{"formula": "the reaction CHCHCHCHCH* → CHCHCHCHC* + H* on W(110)", "xc": "rev-vdW-DF2", "remark": "this method missed its lab check", "ETS − EIS, with the adsorbed reactant as initial state [eV]": 0.38}
{"formula": "breakdown of CCN already adsorbed on Si-terminated Mo3Si(110) into CN* and adsorbed C", "xc": "rev-vdW-DF2", "remark": "this method missed its lab check", "ETS − EIS, with the adsorbed reactant as initial state [eV]": 1.62}
{"formula": "the reaction Mo(CO)5* → Mo(CO)4* + CO* on Si-terminated hexagonal MoSi2(10-11)", "xc": "r2SCAN+rVV10//rev-vdW-DF2", "remark": "the same calculation in rev-vdW-DF2 missed its lab check; the surface itself rearranges", "ETS − EIS, with the adsorbed reactant as initial state [eV]": 0.46}
{"formula": "Mo(NH2)F6* dissociation to Mo(NH)F6* and H* on the Mo/N termination of β-Mo2N(001)", "xc": "r2SCAN+rVV10//rev-vdW-DF2", "remark": "the same calculation in rev-vdW-DF2 missed its lab check; may include the slab's own magnetism", "ETS − EIS, with the adsorbed reactant as initial state [eV]": 1.37}
{"formula": "dissociation of adsorbed CH3CH(CH2)O into adsorbed CH3CH(CH)O and H on Si/Ti-terminated C54 TiSi2(131) (a < b < c setting)", "xc": "r2SCAN+rVV10//rev-vdW-DF2", "remark": "the same calculation in rev-vdW-DF2 missed its lab check", "ETS − EIS, with the adsorbed reactant as initial state [eV]": 0.99}
{"formula": "reaction AlH(Cp)* → AlH* + (Cp)* on Al/Sc-terminated Al3Sc(111)", "xc": "rev-vdW-DF2", "remark": "this method missed its lab check", "ETS − EIS, with the adsorbed reactant as initial state [eV]": 0.58}
{"formula": "HCl* → Cl* + H* on Al-terminated γ-TiAl(110)", "xc": "r2SCAN+rVV10//rev-vdW-DF2", "remark": "the same calculation in rev-vdW-DF2 missed its lab check; the slab's lower magnetic state isn't used", "ETS − EIS, with the adsorbed reactant as initial state [eV]": 0.07, "transition-state energy relative to the gas-phase reactant [eV]": -0.17}
{"formula": "reaction Al(C2H5)3* → Al(C2H5)2* + C2H5* on Al/Ni-terminated NiAl(110) precovered with 5.3 C2H5 per nm²", "case": "lateral cell area: 0.94 nm²", "xc": "rev-vdW-DF2", "remark": "this method missed its lab check on clean surfaces' barriers; the layer rearranges into a lower form than its reference; an adsorbed state may be short-lived; counts from the reactant's rearranged layer; the top may be too high, as its layer is in a higher form than the reactant's", "ETS − EIS, with the adsorbed reactant as initial state [eV]": 1.79}
{"formula": "SiF4* → SiF3* + F* on Ir(211) precovered with 16.4 Si/nm²", "case": "lateral cell area: 1.09 nm²", "xc": "optB88-vdW//rev-vdW-DF2", "remark": "the same calculation in rev-vdW-DF2 missed its lab check on clean surfaces' barriers; the surface itself rearranges; the layer rearranges into a lower form than its reference; the layer is metastable", "ETS − EIS, with the adsorbed reactant as initial state [eV]": 0.98, "reverse Ea relative to isolated adsorbed products [eV]": 1.70}
{"formula": "Ir(PF3)2* → Ir(PF3)* + PF3* on Si-terminated IrSi(011) (lattice parameters b < a < c)", "xc": "optB88-vdW//rev-vdW-DF2", "remark": "the same calculation in rev-vdW-DF2 missed its lab check", "ETS − EIS, with the adsorbed reactant as initial state [eV]": 1.19}
{"formula": "surface reaction PF3* → PF2* + F* on the Si-terminated MnP-type RhSi(011) surface (axes b < a < c)", "xc": "RPBE//rev-vdW-DF2", "ETS − EIS, with the adsorbed reactant as initial state [eV]": 0.61, "transition-state energy relative to the gas-phase reactant [eV]": 0.03}
{"formula": "the reaction Ru(CH2CHCHCH)(PhEt)* → Ru(PhEt)* + CH2CHCHCH* on Ru(0001)", "case": "PhEt: ethylbenzene", "xc": "r2SCAN+rVV10//rev-vdW-DF2", "remark": "the same calculation in rev-vdW-DF2 missed its lab check", "ETS − EIS, with the adsorbed reactant as initial state [eV]": 0.15}
{"formula": "MoOF3* → MoOF2* + F* on Mo(110) precovered with 10.7 O/nm²", "case": "lateral cell area: 1.12 nm²", "xc": "RPBE//rev-vdW-DF2", "remark": "the layer rearranges into a higher form than its reference, and a lower one may exist; the layer has a lower arrangement that the search missed", "ETS − EIS, with the adsorbed reactant as initial state [eV]": 0.95}
{"formula": "reaction CHNH2* → CNH2* + H* on Si-terminated ZrSi2(021) (axes c < a < b)", "xc": "r2SCAN+rVV10//rev-vdW-DF2", "remark": "the same calculation in rev-vdW-DF2 missed its lab check", "ETS − EIS, with the adsorbed reactant as initial state [eV]": 1.11}
{"formula": "*CH3C(CH)NH2 → *CH3C(C)NH2 + *H over Rh(111)", "xc": "rev-vdW-DF2", "remark": "this method missed its lab check", "ETS − EIS, with the adsorbed reactant as initial state [eV]": 0.41}
{"formula": "reaction Ni(CH3CH(CH2)NCHCHNCH(CH3)CH3)(iPr-dad)* → Ni(iPr-dad)* + CH3CH(CH2)NCHCHNCH(CH3)CH3* on Ni-terminated δ-Ni2Si(100) (axes b < a < c)", "case": "iPr-dad: 1,4-diisopropyl-1,4-diazabutadiene", "xc": "rev-vdW-DF2", "remark": "this method missed its lab check; the barrier may be too low, as DFT didn't follow the whole path", "ETS − EIS, with the adsorbed reactant as initial state [eV]": 0.34}